First-principles data

MS0 predicts that a Si-on-C substitution (SiC) (next to 4 Hf and 2 Nb) in C4Hf3Nb in Cmmm, No. 65 (1/16 substitution) has an electronic DOS in a window of about ±0.4 eV centered on the Fermi energy of 0.230 states/eV per atom.